Computed values

- gaseous AsS, name: arsenic monosulfide: binary-encounter-Bethe (BEB) theory on G0W0 levels//ωB97X-D3(BJ) (remark: not checked against measurements) 8 eV total electron ionisation (EI) cross-section 0.0167 Å², 10 eV total electron ionisation (EI) cross-section 0.352 Å², 12 eV total electron ionisation (EI) cross-section 0.979 Å², 15 eV total electron ionisation (EI) cross-section 2.55 Å², 20 eV total electron ionisation (EI) cross-section 4.60 Å², 30 eV total electron ionisation (EI) cross-section 6.98 Å²
- hydroxylated monoclinic HfO2(-111) (2.3 terminal and 2.3 bridging OH per nm²) with OH replaced by Br at 3.1 per nm², recoil ejection of Br from the surface, PKA: Br with 2 Br–Hf bonds to the surface, depth from topmost atom: 0.29 Å, direction: outward normal, cell: 1.31 nm², temperature: 0 K: r2SCAN+rVV10 on r2SCAN geometries (remark: not checked against measurements) unrelaxed removal energy of neutral Br (all atoms fixed) 5.31 eV
- MgZn7Se8 (F-43m), substitutional P impurity at the Se site, ordered alloy, 16e site, 3 Zn + 1 Mg neighbours at a mean 2.47 Å: DD-RSH-CAM (remark: this charge state isn't settled) shortest P–Se bond length, q = +3 2.29 angstrom, distance of the P atom from the lattice site, charge +3 1.65 angstrom
- gaseous MoFCl, name: chlorofluoromolybdenum: binary-encounter-Bethe (BEB) theory on G0W0 levels//ωB97X-D3(BJ) (remark: not checked against measurements) 70 eV total electron ionisation (EI) cross-section 10.1 Å², 100 eV total electron ionisation (EI) cross-section 9.93 Å², 200 eV total electron ionisation (EI) cross-section 8.06 Å², 500 eV total electron ionisation (EI) cross-section 4.85 Å², 1000 eV total electron ionisation (EI) cross-section 2.97 Å²
- InF3(01-12), reaction In(PEt3)* + 3 F* → In vacancy + InF3(PEt3)(g) at a top In atom (originally bonded to 6 F), 1.17 nm² cell: RPBE//r2SCAN+rVV10 (remark: not checked against measurements) ΔE_des of the etch product 2.29 eV
- gas-phase ligand-exchange reaction In(CH3)3 + BBr3 → In(CH3)2Br + BBr2CH3: ωB97M-V//ωB97X-D3(BJ) (remark: not checked against measurements) 298 K activation enthalpy for the singlet channel measured from the separated-reactant asymptote 12.6 kJ/mol
- bare Ru(0001), band of the bend of CH bonded to two C and Ru (mixed with the C-C stretch of CH bonded to two C and Ru; the 3rd highest in wavenumber of 7 such; one mode per cell) at the reacting site after the step C5H5* → C5H4* + H* (earlier: Cp is adsorbed alone), 1.0 nm² cell: r2SCAN+rVV10 (remark: the product may have lower forms) relative weight of the specified vibration in the band 77 %
- CH3 adsorbed on Mo(110) precovered with 1.7 C6H6 per nm², 1.75 nm² cell: rev-vdW-DF2 minimum adsorbate–surface C–Mo distance 2.29 angstrom, maximum C–H bond distance in the adsorbate 1.13 angstrom
- reaction Zr(CH3O)(MeCp)2(CH2)* → Zr(CH3O)(MeCp)2* + CH2* on Al-terminated D023-ZrAl3(110): harmonic transition-state theory on r2SCAN+rVV10//rev-vdW-DF2 (remark: the same calculation in rev-vdW-DF2 missed its lab check on barriers; no saddle, and the path may rise further) log10 of the rate constant of the forward reaction in s⁻¹ at 200 °C 1.3, log10 of the rate constant of the forward reaction in s⁻¹ at 300 °C 3.4, log10 of the rate constant of the forward reaction in s⁻¹ at 400 °C 4.8, log10 kb (s⁻¹ per site, unit coverages) at 300 °C 1.5
- AlN(10-10), with one NH2 on each top Al and one H on each top N, Mo atom (bonded to 2 O and 2 Cl, and to 2 N of the surface) of intact adsorbed MoO2Cl2, coverage 1.08 per nm²: r2SCAN ΔSCF on r2SCAN+rVV10 geometries (remark: its lab check passed, but had no case like this; its calibration, in a metal, may not carry over; less sure, as electrons probably drifted into a level that the hole pulls down; functionals disagree widely; less sure for a transition metal in a compound) Mo 3d5/2 BE (vs. E_vac of the adsorbate-free surface, one-point calibration to experiment) 236.13 eV
- Ti substituting for Si at the coincidence interface of tetragonal WSi2(110) with Si-terminated 3C-SiC(111), 0.71 nm² of interface per solute atom, surface cell ratio 4:9, relative rotation 0.2°, residual SiC strain -1.7% / -2.5%: RPBE (remark: not checked against measurements; an idealized interface, with no sites tried inside the SiC) segregation energy at the most stable site, relative to a substitutional site in bulk WSi2 (negative = favorable segregation) -1.75 eV
- 2H-MoS2 (P63/mmc), C on S's site next to Re on Mo's site, 2H polytype, at the measured lattice, charge -1, Cs symmetry: DFT-PBEsol length of the defect's C-Re bond 1.976 angstrom
- N at the Σ3 (110) twist grain boundary in bcc W, interstitial, 1.17 solute atoms per nm²: DFT-r2SCAN shortest N-W contact 2.02 angstrom, Q_Bader of solute N -1.66 e, normal expansion relative to the clean grain boundary 0.04 angstrom
- SiH2I2* dissociation to SiHI2* + H* on the (111) face of Si-terminated NiSi2 carrying 7.8 CO per nm², slab cell with a surface area of 1.15 nm²: harmonic transition-state theory on rev-vdW-DF2 (remark: this method missed its lab check on clean surfaces' barriers; the layer has a lower arrangement that the search missed; the surface itself rearranges; counts from the reactant's rearranged layer; the top may be too high, as its layer is in a higher form than the reactant's; the layer is metastable) decadic logarithm of the reactive sticking coefficient at 300 °C in the absence of blocking by the layer -8.7
- Al replacing Co at the coincidence heterointerface of CoSi(001) in the B20 structure and the Ti-terminated (111) face of TiN, 1.15 nm² of interface per solute atom, surface cell ratio 6:15, relative rotation 0°, residual TiN strain 1.5% / -2.4%: RPBE (remark: the same calculation in r2SCAN missed its lab check; an idealized interface, with no sites tried inside the TiN; the interface was relaxed in a higher electronic state; the conductor would break within itself first) Δ(2γ_int) per solute atom in the Rice-Wang model, solute on the CoSi fracture surface (negative = embrittling) 0.00 eV
- iridium monosilicide (Pnma), Ar_i migration, on the way Ar takes a site of Si and pushes that atom out, at the highest saddle for diffusion in three dimensions, Ar next to 5 Ir and 4 Si, host Si/Ir displaced off the lattice sites: DFT-r2SCAN partial charge on argon from Bader analysis -0.10 e, Ar Bader volume 14.6 Å³
- the reaction SiH3N(CH3)2* → SiH2N(CH3)2* + H* on Ni/Si-terminated NiSi(111) precovered with 1.9 (Cp) per nm², 1.54 nm² cell: optB88-vdW//rev-vdW-DF2 (remark: the same calculation in rev-vdW-DF2 missed its lab check on clean surfaces' barriers; the saddle has no imaginary mode on a rigid slab; the saddle is mainly another motion than the bond's breaking; the clean surface's cell may differ in width; the clean surface's value is doubtful) change in apparent activation energy relative to the clean surface, both measured from the gas phase 0.35 eV
- silicon, complex formed by a substitutional S atom and a substitutional Bi atom, charge 0, spin 1/2, about Cs symmetry, nucleus: Bi with 3 Si at 2.62 Å, part of the defect, 3.82 Å from the atom with the most spin: DFT-HSE06 (remark: probably depends on the cell's size) spin-up minus spin-down electron count in the atom's Voronoi cell 0.008 electrons, l = 0 projected spin population in the atom's PAW sphere 0.004 electrons, atomic p spin population ρp (PAW sphere) -0.002 electrons, atomic d spin population ρd (PAW sphere) 0.001 electrons
- α-quartz SiO2(0001) with a geminal silanol density of 9.7 × 10^14 OH/cm², etch step (*O)2Si(OH)2 + HF(g) + NH3(g) → (*O)2SiF(OH) + H2O(g) + NH3(g) (HF replacing OH, with NH3 as the proton's relay), 1.44 nm² slab cell: r2SCAN+rVV10 ΔZPE of reaction (separated reactants → separated products) 0.00 eV
- SiMe2(NMe2)2 adsorbed on 4H-SiC(0001), with one H on each top Si atom, adsorbed as the whole molecule, 1.02 per square nanometre: r2SCAN+rVV10 shortest nonbonded H···H distance between adsorbate and surface 2.28 angstrom, maximum change in Si–N bond length upon adsorption 0.010 angstrom
- Ru substituting for Co at the coincidence interface of Si-terminated CoSi2(111) with Ru(0001), one solute atom per 0.86 nm², matched at 7:13 surface cells, rotated by 5.2°, Ru strained by 2% and 2%: DFT-PBEsol (remark: the same calculation in r2SCAN missed its lab check; an idealized interface, with no sites tried inside the Ru; the conductor would break within itself first) Δ(2γ_int) per solute atom in the Rice-Wang model, solute on the CoSi2 fracture surface (negative = embrittling) 0.91 eV
- vanadium mononitride (P-6m2), Ag diffusion by exchange with a vacancy, substitutional on the N site, paired with a N vacancy, chemical potentials limited by the elemental phases or spontaneous vacancy formation, competing compounds neglected: DFT-r2SCAN (remark: this method missed its lab check; an upper bound; diffusion in real samples may be far faster) Ea for diffusion, equilibrium cv, V-rich 3.58 eV, Ea for diffusion, equilibrium cv, N-rich 6.29 eV
- amorphous oxide with a metal composition of In:Ga:Zn = 1:1:4, Zn atom (bonded to 4 O at 1.92 to 2.14 Å), defect-free quenched configuration #6: HSE06 on r2SCAN geometries (remark: such values missed their lab check; a learned potential made the glass) ⁶⁷Zn quadrupolar coupling constant C_Q 22.2 MHz
- Si22C22O33H66 model of organosilicate glass (SiCOH) with a methyl-to-silicon ratio of 1, reaction Si-CH3 + HBr → Si-Br + CH4 of one molecule with one Si-CH3 bond, at one 1.85 Å Si–C linkage selected for a low-energy final state, target Si bonded to 2 O and 2 C, leaving C to 3 H and 1 Si, with Si–C–X angles of 111°, 111° and 112°: transition-state theory on r2SCAN+rVV10 (remark: not checked against measurements; the glass is a bond-switching model; no tunnelling or back reaction) common logarithm of the preexponential factor A in s⁻¹ (T = 25 °C, zero-point contribution included) 11.1, log10 rate coefficient (s⁻¹, molecule already at the bond, 400 °C) 1.2, log₁₀ k_eff (effective rate per bond in s⁻¹, equilibrium with 1 bar gas, 400 °C) -3.1, common logarithm of the preexponential factor A in s⁻¹ (T = 400 °C, zero-point contribution included) 11.4, log10 rate coefficient (s⁻¹, molecule already at the bond, 900 °C) 5.6, log₁₀ k_eff (effective rate per bond in s⁻¹, equilibrium with 1 bar gas, 900 °C) 0.6
- short-circuited metal-insulator-metal stack (metal: Ta(111), insulator: wurtzite Al0.86Sc0.14N(0001)), 8 cation planes thick, ordered alloy with zigzag chains of the rarer cation, bcc Ta strained to fit the film, abrupt single-domain model, planes counted from the interface that the polarization points away from: r2SCAN+rVV10 (remark: not checked against measurements; an electrode reconstructed) cation–anion polar displacement along the film normal in cation plane 7 0.55 angstrom, cation–anion polar displacement along the film normal in cation plane 8 0.61 angstrom
- sapphire (aluminium oxide), complex formed by a substitutional Zn impurity at the Al site and a substitutional Ca impurity at the Al site, charge -1, spin 1/2, about C1 symmetry, nucleus: Al with 6 O at 1.85 to 1.96 Å, 1.91 Å from the atom with the most spin: DFT-HSE06 ²⁷Al CQ 3.69 MHz, EFG asymmetry parameter η 0.62, spin-up minus spin-down electron count in the atom's Voronoi cell 0.002 electrons, l = 0 projected spin population in the atom's PAW sphere -0.001 electrons, atomic d spin population ρd (PAW sphere) 0.002 electrons
- CdTe (F-43m) with N replacing 6.25% of the Te atoms (9.0×10²⁰ cm⁻³), neutral dopant repeated periodically, cell clamped at the dopant-free r2SCAN+rVV10 lattice, SO coupling ignored: DFT-r2SCAN (remark: not checked against measurements) VBM position above EF in the charged, jellium-compensated undoped cell with the same hole count 0.196 eV
- Be-Hf co-doped wurtzite GaN with 8.33% Be and 8.33% Hf on the cation sites, fully relaxed, single Ga40Be4Hf4N48 SQS, single domain: DFT-HSE06 (remark: the same calculation in r2SCAN+rVV10 missed its lab check) d33 3.9 pm/V, d31 -1.8 pm/V, d15 -2.7 pm/V, thin-film piezoelectric coefficient d33,f along c, substrate-clamped 2.81 pm/V
- bare a-InGaZnO4 (amorphous InGaZnO4) surface, band of the antisymmetric C-H stretch of CH3 bonded to Al (2 modes per cell) at the reacting site after the step AlMe2* → AlMe* + Me* (earlier: AlMe3 monomer dissociates at its bond to Me), 1.2 nm² per periodic cell: r2SCAN+rVV10 (remark: such values missed their lab check in r2SCAN+rVV10; one small patch, and a learned potential made the glass; the product may have lower forms) intensity-weighted mean harmonic frequency 3088 cm^-1, fundamental frequency in the Morse oscillator model 2961 cm^-1, harmonic vibrational frequency upon H-to-D isotopic substitution 2282 cm^-1
- bare Cu(111), reaction NMe2* → MeN=CH2* + H* (ligand's decomposition on a metal; following HNMe2 → NMe2* + H), 0.88 nm² cell: r2SCAN+rVV10 E_act 1.02 eV, barrier for the reverse reaction 0.85 eV
- O2 adsorbed on the clean Nb(110) surface, coverage 0.81 per nm², reacted: split into 2 × O (on Nb), 1 O-O bond opened: r2SCAN+rVV10 (remark: this method missed its lab check) adsorption energy with surface reaction, referenced to the gas-phase molecule (exothermic negative) -10.28 eV
- SiCl4* → SiCl3* + Cl* on Co/Si-terminated CoSi(100) with 1.9 EtCp/nm² preadsorbed, slab cell with a surface area of 1.56 nm²: RPBE//rev-vdW-DF2 (remark: DFT didn't follow the whole path; the clean surface's cell may differ in width) change in apparent activation energy relative to the clean surface, both measured from the gas phase 0.22 eV